1. O vacancy close to the SiO2/GaN interface for the two polar orientations of GaN, 2.7 Å into amorphous SiO2 from interface 2 (N face, (000-1), of GaN), site bonded to 2 Si: TASK (remark: one site in one model; not converged with the cell's size; the same calculation in HSE06 missed its lab check) (+2/0) charge transition level above the VBM of GaN 2.80 eV
2. an N vacancy near the interface of Al2O3 on GaN(0001), 4.1 Å into the GaN from interface 1, the Ga face, (0001), of GaN against Al2O3, at a site bonded to 4 Ga: HSE06 hybrid DFT (remark: one site in one model; a metastable level; this method missed its lab check) (+3/+2) charge transition level above the VBM of GaN 0.52 eV, EC − Et (+3/+2, GaN) 2.69 eV, trap energy ET − EV for the +3/+2 transition, with respect to the a-Al2O3 valence band 0.91 eV, (+3/+2) charge transition level below the CBM of amorphous Al2O3 4.53 eV, (+2/+1) charge transition level above the VBM of GaN 0.45 eV, EC − Et (+2/+1, GaN) 2.76 eV
3. interstitial H near the Si3N4/GaN interfaces on both polar faces, 5.4 Å into the GaN from interface 2, the N face, (000-1), of GaN against Si3N4, bonded to 1 Ga + 1 N at charge +1, bonded to 3 Ga at charge -1: TASK (remark: one site in one model; a metastable level in HSE06; the H stays a proton, with its electrons on the stack's own atoms; the same calculation in HSE06 missed its lab check) (0/-1) charge transition level above the VBM of GaN 1.30 eV